Simulation summary

post-reaction complex of the abstraction Zn(CH3)2 + NH2 → Zn(CH2)(CH3) + NH3 in the gas phase, doublet by ωB97X-D3(BJ) → ΔS(298 K, 1 bar) relative to separated reactants -98.6 J/(mol K), bond length d_Zn–N of the additional bond between the two reacting species 2.31 Å, Mayer bond order (MBO) of the additional Zn–N bond linking the reactants 0.22, Hirshfeld charge of the first reactant fragment -0.05 e, excess of spin-up over spin-down electrons on the first reactant's atoms 1.00